Simulation summary

compound & case & method & remark & result \\
\hline
amorphous indium zinc oxide with an atomic In:Zn ratio of 1:1 & Zn atom (bonded to 4 O at 1.91 to 2.30 Å), quenched structure 5, no defects & r2SCAN & such values missed their lab check; a learned potential made the glass & ⁶⁷Zn quadrupolar coupling constant C_Q 36.4 MHz; EFG tensor asymmetry 0.27 \\
amorphous gallium zinc oxide with an atomic Ga:Zn ratio of 1:5 & Zn atom (bonded to 4 O at 1.92 to 2.06 Å), quenched structure 5, no defects & r2SCAN & such values missed their lab check; a learned potential made the glass; the sign means little, as η is near 1 & ⁶⁷Zn quadrupolar coupling constant C_Q 26.3 MHz; EFG tensor asymmetry 0.95 \\
In-Ga-Zn oxide (amorphous, 5:1:3 metal atomic ratio) & Zn atom (bonded to 4 O at 1.91 to 2.15 Å), quenched structure 5, no defects & r2SCAN & such values missed their lab check; a learned potential made the glass & ⁶⁷Zn quadrupolar coupling constant C_Q -33.2 MHz; EFG tensor asymmetry 0.55 \\
In-Ga-Zn oxide (amorphous, 2:1:2 metal atomic ratio) & Zn atom (bonded to 4 O at 1.86 to 2.02 Å), quenched structure 6, no defects & r2SCAN & such values missed their lab check; a learned potential made the glass & ⁶⁷Zn quadrupolar coupling constant C_Q -23.0 MHz; EFG tensor asymmetry 0.55 \\
amorphous indium zinc oxide with an atomic In:Zn ratio of 1:5 & Zn atom (bonded to 4 O and 1 H; to 5 O without the defect; 2.19 Å from the defect) at interstitial H (charge -1; as H on metal; nearest metals Zn at 1.6 Å, In at 1.9 Å, Zn at 2.2 Å, Zn at 3.1 Å and In at 3.2 Å) & HSE06 on r2SCAN geometries & such values missed their lab check; a learned potential made the glass; usually not the lowest form at this charge; includes a lasting rearrangement of the glass & ⁶⁷Zn quadrupolar coupling constant C_Q -20.6 MHz \\
amorphous indium zinc oxide with an atomic In:Zn ratio of 1:2 & Zn atom (bonded to 4 O at 1.94 to 2.04 Å), quenched structure 3, no defects & r2SCAN & such values missed their lab check; a learned potential made the glass & ⁶⁷Zn quadrupolar coupling constant C_Q 35.2 MHz; EFG tensor asymmetry 0.12 \\
InGaZnO4 (amorphous) & Zn atom (bonded to 4 O; 2.52 Å from the defect) at interstitial H (charge +1; as a hydroxyl; nearest metals In at 2.5 Å, Zn at 2.5 Å, Zn at 2.5 Å, Ga at 2.8 Å and Zn at 3.1 Å) & HSE06 on r2SCAN geometries & such values missed their lab check; a learned potential made the glass & ⁶⁷Zn quadrupolar coupling constant C_Q 13.9 MHz \\
amorphous gallium zinc oxide with an atomic Ga:Zn ratio of 2:1 & Zn atom (bonded to 4 O; 3.13 Å from the defect) at interstitial H (charge -1; as H on metal; nearest metals Ga at 1.6 Å, Ga at 2.7 Å, Zn at 3.0 Å, Zn at 3.0 Å and Ga at 3.1 Å) & HSE06 on r2SCAN geometries & such values missed their lab check; a learned potential made the glass; usually not the lowest form at this charge & ⁶⁷Zn quadrupolar coupling constant C_Q -23.4 MHz \\
In-Ga-Zn oxide (amorphous, 1:3:6 metal atomic ratio) & Zn atom (bonded to 4 O at 1.90 to 2.07 Å), quenched structure 6, no defects & HSE06 on r2SCAN geometries & such values missed their lab check; a learned potential made the glass & ⁶⁷Zn quadrupolar coupling constant C_Q -23.1 MHz \\
amorphous indium zinc oxide with an atomic In:Zn ratio of 2:1 & Zn atom (bonded to 4 O; to 5 O without the defect; 3.31 Å from the defect) at interstitial H (charge -1; as a hydroxyl; nearest metals Zn at 2.5 Å, Zn at 2.7 Å, In at 2.7 Å, In at 3.0 Å and In at 3.0 Å) & r2SCAN & such values missed their lab check; a learned potential made the glass; the structure isn't a minimum in HSE06; it may ionize in a larger cell; metals trap two of the electrons, and in HSE06 such forms are almost never as stable as charge +1; includes a lasting rearrangement of the glass & ⁶⁷Zn quadrupolar coupling constant C_Q -24.5 MHz; EFG tensor asymmetry 0.55 \\
In-Ga-Zn oxide (amorphous, 1:4:1 metal atomic ratio) & Zn atom (bonded to 5 O; 3.84 Å from the defect) at an O vacancy with one H 2.0 Å away (charge -1; as H on metal; the missing O was bonded to 1 In and 2 Ga; the metals nearest to the vacant site are Ga at 1.5 Å, In at 1.6 Å, Ga at 2.3 Å, Ga at 3.3 Å and Zn at 3.6 Å) & r2SCAN & such values missed their lab check; a learned potential made the glass; metals trap two of the electrons, and in HSE06 such forms are almost never as stable as charge +1 & ⁶⁷Zn quadrupolar coupling constant C_Q -16.5 MHz; EFG tensor asymmetry 0.55 \\
amorphous gallium zinc oxide with an atomic Ga:Zn ratio of 1:1 & Zn atom (bonded to 5 O; 2.46 Å from the defect) at interstitial H (charge -1; as a hydroxyl; nearest metals Zn at 2.2 Å, Ga at 2.5 Å, Zn at 2.5 Å, Zn at 2.7 Å and Ga at 3.0 Å) & HSE06 on r2SCAN geometries & such values missed their lab check; a learned potential made the glass; metals trap two of the electrons & ⁶⁷Zn quadrupolar coupling constant C_Q 12.4 MHz \\